cadmium telluride was studied in PBE, where its Hill shear modulus equals 13.36 GPa, its Hill Young's modulus E_H equals 35.58 GPa, its elastic stiffness constant C11 equals 46.15 GPa, its elastic stiffness constant C12 equals 29.90 GPa and its elastic stiffness constant C44 equals 18.63 GPa. Experiment gives CdTe (F-43m) a shear modulus of 14.2 GPa, a Young's modulus of 38.1 GPa (literature aggregate value), a C11 of 53.3 GPa (zinc blende), a C12 of 36.1 GPa and a C44 of 20.4 GPa (cubic).
Within AM05, bismuth ruthenium aluminum oxide (BiRuAl2O6) [R3] is found to have a density of states within about 0.2 eV of the Fermi energy of 0.446 states/eV per atom, a spin polarization P close to the Fermi level of -92.07 % and a maximum local spin moment of 0.762 Bohr magnetons.
Within PBE, TiMoN [I41md] (-1.6% biaxial strain in the (001) plane) is found to have a strain component in the direction normal to (001) of 2.771 %.
titanium(IV) sulfide [P-3m1] ((0001) biaxial strain, ε = -3%) was studied in GFN1-xTB (tight binding) (remark: doubtful: it relaxed to a cell whose proportions differ from the given one's by over 8%; without LO-TO splitting), where its top zone-centre optical mode equals 334 cm^-1.
Within LDA, rutile titania is found to have a theoretical smallest valence-to-conduction band gap at the same k-point of 1.831 eV. As measured, TiO2 (P42/mnm) has a smallest direct gap of 3.2 eV (rutile).
Within PET-MAD-S 1.6 (machine-learned potential), a 2D form of tin indium telluride (SnIn2Te4) is found to have a formation energy from the elements of -0.4 eV atom⁻¹.
Within MACE-MPA-0 (machine-learned potential), ThGa2C [R-3m] (remark: without LO-TO splitting) is found to have a top zone-centre optical mode of 898 cm^-1.
Hg2BeSTe2 [Imm2] was studied in PBEsol, where its density equals 7.196 g/cc, its average nearest-neighbor distance ⟨d_NN⟩ equals 2.522 angstrom, its length of lattice vector a equals 4.132 angstrom, its unit-cell parameter b equals 4.247 angstrom, its c lattice constant equals 18.34 angstrom and its ⟨d⟩ from the Be site to its 4 NNs equals 2.370 angstrom.
Within PBE, barium strontium tin sulfide (Ba3Sr3Sn2S2) [P-4m2] is found to have a formation energy from the elements of -1.0 eV atom⁻¹.
Within LDA, tin zinc oxide (Sn3ZnO4) [P4mm] (remark: doubtful: it includes the strain energy of another functional's geometry) is found to have a formation energy from the elements of -1.3 eV atom⁻¹.
TiNb5C3N3 [Cm] ((010) biaxial strain, ε = -0.8%) was studied in PET-MAD-S 1.6 (machine-learned potential), where its atomic volume equals 11 Å³ per atom.
Ge3Si3N8 [R3] was studied in PET-OMat-S (machine-learned potential), where its atomic volume equals 11 Å³ per atom.